Simulation summary

Within r2SCAN+rVV10, Sc2RhGa (No. 225) is found to have a density of 6.23 g/cm³, an energy above competing phases of 61 meV/atom, a cohesive energy of 5.14 eV/atom and a states at Fermi level of 0.49 per eV per atom.

HoFe3Ge2 (No. 194) was studied in r2SCAN meta-GGA, where its density equals 8.41 g/cm³, its energy above competing phases equals 20 meV/atom and its states at Fermi level equals 0.58 per eV per atom.